compound & symmetry & method & result \\
\hline
Mn3SiO4F2 & Pnma & r²SCAN+U & rms displacement at 298 K (O, a) 0.093 Å; rms displacement at 298 K (O, b) 0.089 Å; rms displacement at 298 K (O, c) 0.080 Å; rms displacement at 298 K (F, a) 0.101 Å; rms displacement at 298 K (F, b) 0.118 Å; rms displacement at 298 K (F, c) 0.113 Å \\
AgC$_{2}$O$_{6}$Sc & C2/c & DFT-r2SCAN & rms displacement at 298 K (Ag, a) 0.139 Å; rms displacement at 298 K (Ag, b) 0.151 Å; rms displacement at 298 K (Ag, c) 0.156 Å; rms displacement at 298 K (Sc, a) 0.079 Å; rms displacement at 298 K (Sc, b) 0.088 Å; rms displacement at 298 K (Sc, c) 0.077 Å \\
CuSe2Br & P21/c & r²SCAN+rVV10 & rms displacement at 298 K (Br, a) 0.133 Å; rms displacement at 298 K (Br, b) 0.168 Å; rms displacement at 298 K (Br, c) 0.140 Å \\
CaSb$_{2}$SrZn & Cmc2$_{1}$ & r²SCAN+rVV10 & rms displacement at 298 K (Zn, a) 0.102 Å; rms displacement at 298 K (Zn, b) 0.118 Å; rms displacement at 298 K (Zn, c) 0.126 Å; rms displacement at 298 K (Sb, a) 0.087 Å; rms displacement at 298 K (Sb, b) 0.095 Å; rms displacement at 298 K (Sb, c) 0.111 Å \\
CrGeO$_{6}$Rh & P4$_{2}$nm & r²SCAN+U & rms displacement at 298 K (Cr, c) 0.047 Å; rms displacement at 298 K (Cr, perpendicular to c) 0.053 Å; rms displacement at 298 K (Rh, c) 0.042 Å; rms displacement at 298 K (Rh, perpendicular to c) 0.046 Å; rms displacement at 298 K (Ge, c) 0.049 Å; rms displacement at 298 K (Ge, perpendicular to c) 0.055 Å \\
Ca4Te2SeS & P2/m & r²SCAN+rVV10 & rms displacement at 298 K (Ca, a) 0.101 Å; rms displacement at 298 K (Ca, b) 0.100 Å; rms displacement at 298 K (Ca, c) 0.100 Å; rms displacement at 298 K (Te, a) 0.094 Å; rms displacement at 298 K (Te, b) 0.094 Å; rms displacement at 298 K (Te, c) 0.092 Å \\
Sm3TaO7 & C2221 & DFT-r2SCAN & rms displacement at 298 K (Sm, a) 0.075 Å; rms displacement at 298 K (Sm, b) 0.069 Å; rms displacement at 298 K (Sm, c) 0.065 Å; rms displacement at 298 K (Ta, a) 0.066 Å; rms displacement at 298 K (Ta, b) 0.055 Å; rms displacement at 298 K (Ta, c) 0.056 Å \\
O$_{8}$SnSrV$_{2}$ & C2/c & DFT-r2SCAN & rms displacement at 298 K (Sr, a) 0.101 Å; rms displacement at 298 K (Sr, b) 0.107 Å; rms displacement at 298 K (Sr, c) 0.127 Å; rms displacement at 298 K (Sn, a) 0.076 Å; rms displacement at 298 K (Sn, b) 0.069 Å; rms displacement at 298 K (Sn, c) 0.081 Å \\